formula  symmetry  case  functional  result
Pb$_{3}$CdSnS$_{5}$  #160  -  MACE-MPA-0 (machine-learned potential)  enthalpy of formation -0.50 eV atom⁻¹
TaMoRuCo$_{4}$Rh  #38  -1.5% axial strain in the [100] direction  DFT (r2SCAN)  lattice constant a 4.115 angstrom; b-axis lattice constant 5.275 angstrom; c lattice constant 9.070 angstrom; calculated density 12.09 g cm⁻³; mean nearest-neighbour distance 2.517 angstrom; smallest first-neighbour distance of molybdenum 2.537 angstrom
Cd$_{4}$SnTe$_{5}$  #166  -  PET-OMat-S (machine-learned potential)  enthalpy of formation -0.29 eV atom⁻¹
ordered Mg$_{0.25}$Cd$_{0.75}$S$_{0.5}$Se$_{0.5}$  #160  -  DFT (r2SCAN)  average electron effective mass 0.15 m0
Ru2RhNi2Ga5  R-3m  +1% uniaxial strain along [0001]  DFT (LDA)  volume 12.6 Å³/atom
La$_{2}$PtAs$_{2}$  #194  (0001) plane strained biaxially by -3%  PET-OMAD-S (machine-learned potential)  strain-induced change in total energy 19.95 meV per atom; mean in-plane stress (negative in compression) -4.190 GPa
Mo$_{3}$CAs  #63  (001) plane strained biaxially by +1.5%  DFT (r2SCAN)  volume 13.9 Å³/atom
Mg$_{3}$VNi$_{4}$  #166  -1.6% axial strain in the [11$\bar{2}$0] direction  BEEF-vdW  calculated electronic band gap 0.00 eV